Relaxed structures from a DFT study of Fe on B's site in BN (F-43m)

They can include metastable forms, forms that only their symmetry keeps from distorting, and reference structures, such as a clean host or a free molecule. Many lattices were held, and may come from another functional. Learned potentials proposed many of the starting structures, and made any amorphous part.

A supercell with the defect (107 B, 1 Fe and 108 N atoms, charge -1, net moment 4 μB), relaxed in HSE06:
216
Lattice="0 10.8294 0 -10.8294 0 0 0 0 10.8294" pbc="T T T"
B -7.222 0 0
B -3.608 0 0
Fe 0 -0.001 0
B -9 1.829 0.033
B -5.415 1.806 0
B -7.207 3.622 0.005
B 0 3.608 0
B -9.023 5.415 0
B -5.415 5.415 0
B -1.806 5.415 0
B -3.622 7.207 0.005
B 0 7.222 0
B -5.415 9.023 0
B -1.83 9 0.033
N -6.314 0.905 0.905
N -2.712 0.899 0.9
N -8.087 2.743 0.909
N -4.514 2.711 0.903
N -0.899 2.712 0.9
N -9.925 4.515 0.905
N -6.309 4.52 0.904
N -2.711 4.514 0.903
N -8.119 6.315 0.903
N -4.52 6.309 0.904
N -0.905 6.314 0.905
N -9.93 8.118 0.9
N -6.315 8.119 0.903
N -2.743 8.087 0.909
N -8.118 9.93 0.9
N -4.515 9.924 0.905
N -9.774 1.056 1.067
N -1.056 9.773 1.068
B -8.994 0.032 1.837
B -5.415 0 1.807
B -10.797 1.835 1.838
B -7.207 1.814 1.815
B -3.607 1.801 1.802
B -9.016 3.623 1.815
B -5.412 3.612 1.807
B -1.802 3.607 1.802
B -7.217 5.418 1.807
B -3.612 5.411 1.807
B 0 5.415 1.807
B -9.028 7.222 1.802
B -5.418 7.217 1.807
B -1.814 7.207 1.815
B -7.222 9.028 1.802
B -3.623 9.016 1.815
B -0.032 8.994 1.838
B -1.835 10.797 1.837
N -8.083 0.909 2.747
N -4.515 0.903 2.711
N -0.901 0.901 2.716
N -9.921 2.746 2.747
N -6.309 2.714 2.714
N -2.707 2.707 2.707
N -8.115 4.521 2.714
N -4.512 4.512 2.709
N -0.904 4.515 2.711
N -9.926 6.315 2.711
N -6.317 6.317 2.709
N -2.714 6.309 2.714
N -8.123 8.123 2.707
N -4.52 8.115 2.714
N -0.909 8.083 2.747
N -9.928 9.928 2.716
N -6.315 9.926 2.711
N -2.746 9.921 2.747
B -7.205 0.004 3.625
B 0 0 3.611
B -9.015 1.815 3.624
B -5.412 1.807 3.612
B -1.802 1.802 3.609
B -10.825 3.624 3.625
B -7.216 3.614 3.614
B -3.609 3.608 3.608
B -9.022 5.418 3.612
B -5.415 5.415 3.611
B -1.807 5.411 3.612
B -7.221 7.221 3.608
B -3.614 7.216 3.614
B -0.004 7.205 3.625
B -9.027 9.027 3.609
B -5.418 9.022 3.612
B -1.815 9.015 3.624
B -3.624 10.825 3.625
N -9.924 0.905 4.516
N -6.308 0.905 4.521
N -2.712 0.904 4.515
N -8.115 2.715 4.521
N -4.512 2.71 4.512
N -0.904 2.712 4.515
N -9.925 4.521 4.521
N -6.315 4.514 4.514
N -2.71 4.512 4.512
N -8.119 6.317 4.512
N -4.514 6.315 4.514
N -0.905 6.308 4.521
N -9.926 8.118 4.515
N -6.317 8.119 4.512
N -2.715 8.115 4.521
N -8.118 9.926 4.515
N -4.521 9.925 4.521
N -0.905 9.924 4.516
B -9.022 0 5.415
B -5.415 0 5.415
B -1.807 0 5.415
B -7.216 1.807 5.418
B -3.613 1.807 5.412
B 0 1.807 5.415
B -9.022 3.613 5.418
B -5.415 3.611 5.415
B -1.807 3.613 5.412
B -7.219 5.415 5.415
B -3.611 5.415 5.415
B 0 5.415 5.415
B -9.022 7.216 5.412
B -5.415 7.218 5.415
B -1.807 7.216 5.418
B -7.216 9.022 5.412
B -3.613 9.022 5.418
B 0 9.022 5.415
N -8.118 0.904 6.314
N -4.521 0.905 6.309
N -0.905 0.905 6.313
N -9.926 2.712 6.314
N -6.317 2.71 6.318
N -2.715 2.715 6.309
N -8.119 4.512 6.318
N -4.514 4.514 6.315
N -0.905 4.521 6.309
N -9.925 6.308 6.309
N -6.315 6.315 6.315
N -2.71 6.317 6.318
N -8.115 8.115 6.309
N -4.512 8.119 6.318
N -0.904 8.118 6.314
N -9.924 9.924 6.313
N -6.308 9.925 6.309
N -2.712 9.926 6.314
B -3.625 0.004 7.205
B 0 0 7.219
B -9.027 1.802 7.22
B -5.418 1.807 7.217
B -1.815 1.815 7.205
B -7.221 3.608 7.221
B -3.614 3.614 7.216
B -0.004 3.624 7.205
B -9.022 5.411 7.217
B -5.415 5.415 7.219
B -1.807 5.418 7.217
B -10.825 7.205 7.205
B -7.216 7.216 7.216
B -3.609 7.221 7.221
B -9.015 9.014 7.205
B -5.412 9.022 7.217
B -1.802 9.027 7.22
B -7.205 10.825 7.205
N -9.928 0.901 8.113
N -6.315 0.903 8.119
N -2.746 0.909 8.082
N -8.123 2.707 8.123
N -4.52 2.714 8.116
N -0.909 2.746 8.082
N -9.926 4.515 8.119
N -6.317 4.512 8.12
N -2.714 4.521 8.115
N -8.115 6.309 8.116
N -4.512 6.317 8.12
N -0.904 6.315 8.118
N -9.921 8.083 8.082
N -6.309 8.115 8.116
N -2.707 8.123 8.123
N -8.083 9.921 8.082
N -4.515 9.926 8.119
N -0.901 9.928 8.113
B -5.415 0 9.023
B -1.835 0.032 8.992
B -7.222 1.802 9.028
B -3.623 1.814 9.015
B -0.033 1.835 8.992
B -9.028 3.607 9.028
B -5.418 3.612 9.023
B -1.814 3.623 9.015
B -7.217 5.411 9.023
B -3.612 5.418 9.023
B 0 5.415 9.023
B -9.016 7.207 9.015
B -5.412 7.217 9.023
B -1.802 7.222 9.028
B -10.797 8.994 8.992
B -7.207 9.016 9.015
B -3.607 9.028 9.028
B -8.994 10.797 8.992
N -1.055 1.056 9.762
N -9.774 9.773 9.761
N -8.118 0.899 9.929
N -4.515 0.905 9.924
N -9.93 2.712 9.929
N -6.315 2.711 9.926
N -2.742 2.743 9.92
N -8.119 4.514 9.926
N -4.52 4.52 9.925
N -0.905 4.515 9.924
N -9.925 6.314 9.924
N -6.309 6.309 9.925
N -2.711 6.315 9.926
N -8.087 8.087 9.92
N -4.514 8.119 9.926
N -0.899 8.118 9.929
N -6.314 9.924 9.924
N -2.712 9.93 9.929
B -1.829 1.829 10.797
B -3.622 3.622 10.825
B -7.207 7.207 10.825
B -9 9 10.797
